DFT results

r2SCAN+rVV10 gives HgZnSeS in R3m, No. 160 a lattice thermal conductivity in its best direction at 300 K by the Boltzmann equation in r2SCAN of 2.06 W/(m K).
r2SCAN gives Pr₅As₄S(3 1 0) surface in I4/m, No. 87 a surface energy of 0.67 J/m².
HSE06 predicts that Ca3Ga2O6 in I4/mmm has a volume of 12.2 Å³ per atom.
r2SCAN gives La3Mn4Sn4 in Immm a formation energy of -0.56 eV per atom.